dissociation of adsorbed Al(CH3)3 into adsorbed Al(CH3)2 and adsorbed CH3 on Rh(111) bearing 1.9 acetylacetonate ligands per nm², 1.57 nm² cell, acac: acetylacetonate
functional: rev-vdW-DF2
remark: this method missed its lab check on clean surfaces' barriers; the clean surface's cell may differ in width
energy of the transition state less that on the clean surface, both relative to the gas: 0.35 eV

surface step Al(CH3)2Cl(ads) → Al(CH3)Cl(ads) + CH3(ads) on Al/Sc-terminated Al3Sc(111) with a preadsorbed acac coverage of 2.5 nm⁻², 2.03 nm² cell, acac: acetylacetonate
functional: rev-vdW-DF2
remark: this method missed its lab check on clean surfaces' barriers; the barrier may be too high, as the path starts above the reactants' lowest state; it binds differently on the clean surface; the clean surface's cell may differ in width
energy of the transition state less that on the clean surface, both relative to the gas: 0.80 eV

reaction Ru(Me-amd)2(CO)2* → Ru(CH3NC(CH3)NCH2)(Me-amd)(CO)2* + H* on Ru(10-15) precovered with 10.6 B per nm², 1.69 nm² cell, Me-amd: N,N'-dimethylacetamidinate
functional: optB88-vdW//rev-vdW-DF2
remark: the same calculation in rev-vdW-DF2 missed its lab check on clean surfaces' barriers; the barrier may be far too high, as the path may not begin at the reactant's lowest pose; the surface itself rearranges; the search may have missed a lower arrangement of the layer; it binds differently on the clean surface
energy of the transition state less that on the clean surface, both relative to the gas: 2.14 eV

reaction Mo(CH2CHCH2)Cp(CO)2* + O* → Mo(CH2CCH2)Cp(CO)2* + OH* on Mo(321) precovered with 10.8 O per nm², 1.67 nm² of surface per periodic cell
functional: rev-vdW-DF2
remark: this method missed its lab check on clean surfaces' barriers; the barrier may be far too high, as the path may not begin at the reactant's lowest pose; the clean surface was searched harder than the layer; it binds differently on the clean surface; the clean surface's cell may differ in width; the clean surface's value is doubtful
energy of the transition state less that on the clean surface, both relative to the gas: 6.36 eV